First-principles data

At the rev-vdW-DF2 level, Ru(CH3NC(CH3)NCH2) adsorbed on Ru(10-11) shows a shortest bond from adsorbate Ru to surface Ru of 2.46 Å, a shortest bond from adsorbate C to surface Ru of 2.13 Å, a shortest bond from adsorbate N to surface Ru of 2.08 Å, a longest C-N bond length within the adsorbate of 1.47 Å, a C-C bond length within the adsorbate of 1.50 Å and a Ru-N bond length within the adsorbate of 2.08 Å.